Calculated properties

Within a mean-field microkinetic model on optB88-vdW//rev-vdW-DF2 (worse than guessing on published processes), the thermal ALD cycle MoO2Cl2 / purge / NH3 / purge for Mo on Mo(111) (doses: 10 Pa for 2 s then 100 Pa for 10 s, with 5 s purges) (remark: this model missed its lab check; a real surface may go on oxidising; saturation is unsure, as dense layers rebuild the surface; no growth of Mo, with solid MoO2 favoured; that may be false, as this functional puts deposition too far uphill) is found to have a net Mo GPC at 200 °C of 0.00 atoms/nm² and a net Mo GPC at 400 °C of 0.014 atoms/nm².
thermal ALD of MoSi2 by sequential Mo(PF3)6, then SiCl4, then H2 exposures on Mo/Si-terminated tetragonal-phase MoSi2(110) (doses: 10 Pa for 2 s then 100 Pa for 10 s then 100 Pa for 10 s, with 5 s purges) was studied in a mean-field microkinetic model on RPBE//rev-vdW-DF2 (worse than guessing on published processes) (remark: this model missed its lab check; some by-products' volatility is assumed; etching; that may be false, as this functional puts deposition too far uphill; etching may be this functional's error), where its net Mo GPC at 400 °C equals -0.61 atoms/nm² and its net Si GPC at 400 °C equals -1.2 atoms/nm².